Simulation summary

r2SCAN with semicore states run on InGaZnO4 in a low-density amorphous state at 5.53 g/cm³, O atom (bonded to 2 In and 1 Ga at 1.84 to 2.16 Å), defect-free, quenched sample 2 (remark: such values missed their lab check; a learned potential made the glass; the sign means little, as η is near 1) finished: ¹⁷O quadrupole coupling C_Q (eQV_zz/h) = 4.59 MHz